Computed values

According to DFT-HSE06, NiCuAl2 [P4/mmm, #123] (+2% (001) biaxial strain) has a DOS within ~0.2 eV of EF of 0.173 states/eV per atom, an average band velocity magnitude at EF of 13.25 10⁵ m/s, an elastic strain energy of 6.593 meV per atom and a ⟨σ∥⟩ (tension positive) of 4.656 GPa.

According to DFT (LDA), Pd4AuIn [C2/m, #12] has a DOS within ~0.2 eV of EF of 0.470 states/eV per atom.